First-principles data

According to ωB97M-V//r²SCAN+rVV10, the reaction OH* + AcOH → OAc* + H2O (surface group's replacement) on hydroxylated anatase TiO2(001), with 4.7 terminal OH per nm² (1.28 nm² cell) (remark: not checked against measurements; a higher saddle may lie on the way; the saddle covers only a later part of the step; the saddle covers only part of the step) has a reverse barrier (from the adsorbed products) of 0.06 eV. At the HISS level, a silicon dangling bond with two O back-bonds and one Si back-bond near the SiO2/Si(111) interface (1.4 Å into the amorphous SiO2 from interface 1, total charge 0, reaction: Si-H + HF → Si-F + H2) (remark: one path at one site in one model; an end point may not be fully relaxed; the products have a lower arrangement; not checked against measurements) shows a reverse barrier of 2.10 eV and a reaction energy (final less initial state) of -0.93 eV. According to ωB97M-V//r²SCAN+rVV10, the reaction GaCl3(g) → GaCl2* + Cl* (dissociative adsorption; GaCl2 goes to the N atom and Cl to the Al atom) at two bonded surface atoms (bare Al and bare N) on AlN(10-10) surface without adsorbates (1.23 nm² supercell) (remark: r2SCAN+rVV10 missed its lab check on barriers; a higher saddle may lie on the way; the saddle covers only a later part of the step; the saddle covers only part of the step; the saddle may be that of another motion) has a reverse barrier of 0.26 eV. According to HSE06 hybrid DFT, an O vacancy near the interface of SiO2 on Si0.75Ge0.25(001) strained to Si (2.0 Å into the amorphous SiO2 from interface 1, total charge 0, reaction: Si-Si + NH3 → Si-NH2 + H-Si) (remark: one path at one site in one model; an end point may not be fully relaxed; more than one step, with one saddle converged; the path dips below its end; not checked against measurements) has a reverse barrier of 1.00 eV.